| crystal | system | method | remark | result |
|---|---|---|---|---|
| gas-phase abstraction MoH2(EtCp)2 + CH3 → MoH(EtCp)2 + CH4 | - | ωB97X-D3(BJ) | - | activation entropy ΔS‡ at 298 K and 1 bar for the doublet pathway from isolated reactants -131.8 J/(mol K); ΔE_ZPE (doublet TS minus separated reactants) 3.8 kJ mol⁻¹ |
| gas-phase protolysis Rh(EtCp)(cod) + HI → Rh(cod)I + EtCpH | EtCpH: 1-ethylcyclopentadiene, cod: 1,5-cyclooctadiene | ωB97X-D3(BJ) | - | S(TS) − S(separated reactants) at 298 K and 1 bar on the singlet spin surface -151.6 J/(mol K); zero-point energy of the singlet transition state relative to the separated reactants 0.2 kJ mol⁻¹ |
| gas-phase reaction of MoI4 with (CH3)3CNH2 to form Mo((CH3)3CNH)I3 by proton transfer and HI elimination | - | ωB97X-D3(BJ) | - | standard entropy of activation at 298 K (p° = 1 bar) on the triplet surface with respect to infinitely separated reactants -167.0 J/(mol K); change in zero-point energy on going from the free reactants to the triplet transition state -12.9 kJ mol⁻¹ |
| the gas-phase protolysis SiCl(OH)3 + H2O → Si(OH)4 + HCl | - | ωB97X-D3(BJ) | - | S(TS) − S(separated reactants) at 298 K and 1 bar on the singlet spin surface -164.9 J/(mol K); zero-point energy of the singlet transition state relative to the separated reactants 14.6 kJ mol⁻¹ |
| the gas-phase protolysis SiH3F + H2 → SiH4 + HF | - | ωB97X-D3(BJ) | - | S(TS) − S(separated reactants) at 298 K and 1 bar on the singlet spin surface -103.0 J/(mol K); zero-point energy of the singlet transition state relative to the separated reactants 10.3 kJ mol⁻¹ |
| the gas-phase oxidative addition CuI + CH3CH2I → Cu(C2H5)I2 | - | ωB97X-D3(BJ) | - | standard entropy of activation at 298 K (p° = 1 bar) on the triplet surface with respect to infinitely separated reactants -126.9 J/(mol K); change in zero-point energy on going from the free reactants to the triplet transition state -3.4 kJ mol⁻¹ |
| homogeneous gas-phase protolytic reaction between SiCl2(NH2)2 and NH3 producing SiCl(NH2)3 and HCl | - | ωB97X-D3(BJ) | - | S(TS) − S(separated reactants) at 298 K and 1 bar on the singlet spin surface -154.1 J/(mol K); zero-point energy of the singlet transition state relative to the separated reactants -2.9 kJ mol⁻¹ |
| the gas-phase protolysis Pt(MeCp)(CH3)2F + HF → Pt(MeCp)(CH3)F2 + CH4 | - | ωB97X-D3(BJ) | - | S(TS) − S(separated reactants) at 298 K and 1 bar on the singlet spin surface -138.4 J/(mol K); zero-point energy of the singlet transition state relative to the separated reactants -3.1 kJ mol⁻¹ |
| homogeneous gas-phase protolytic reaction between RhF5I and HI producing RhF4I2 and HF | - | ωB97X-D3(BJ) | spin-contaminated; a ground state's spin is unsure | ΔS‡(298 K, 1 bar), quartet surface, from separated reactants -128.6 J/(mol K); zero-point term in ΔH‡ for the quartet pathway, referenced to separated reactants -0.1 kJ mol⁻¹ |
| gas-phase protolysis Ru(MeCp)2 + HI → Ru(MeCp)I + MeCpH | MeCpH: 1-methylcyclopentadiene | ωB97X-D3(BJ) | - | S(TS) − S(separated reactants) at 298 K and 1 bar on the singlet spin surface -140.9 J/(mol K); zero-point energy of the singlet transition state relative to the separated reactants 12.4 kJ mol⁻¹ |